Task: estimate the PBEsol result for HfTi4MoSi4 [#83] (ε = +2.4% along [110], all other strain components zero).
Answer: near-Fermi-level density of states (DOS, window half-width ≈ 0.2 eV) 0.470 states/eV per atom, energy difference ΔE with respect to the unstrained lattice 8.218 meV per atom and axial stress under uniaxial loading (tensile positive) 7.368 GPa

Q: What does r2SCAN give for Ga4PAsSb2 [#8] (under +2.25% shear between [001] and [010]) (remark: doubtful: the k-mesh, or the interpolation on it, may be too coarse)?
A: The near-Fermi-level density of states (DOS, window half-width ≈ 0.2 eV) is 0.015 states/eV per atom.

Task: estimate the LDA result for PtPdSi4 [#166].
Answer: near-Fermi-level density of states (DOS, window half-width ≈ 0.2 eV) 0.337 states/eV per atom

Task: estimate the rVV10 result for NbMoAl6 [P4/mmm] (-4.5% uniaxial strain along [001], other dimensions held).
Answer: near-Fermi-level density of states (DOS, window half-width ≈ 0.2 eV) 0.493 states/eV per atom, energy difference ΔE with respect to the unstrained lattice 27.41 meV per atom and axial stress under uniaxial loading (tensile positive) -13.11 GPa